Simulation summary

When gas-phase fragmentation of the TaF5(C2H4)⁻ anion to F⁻ and neutral TaF4(C2H4) is calculated with ωB97M-V//ωB97X-D3(BJ) (remark: not checked against measurements), the dissociation energy (T = 0 K) is 4.08 eV.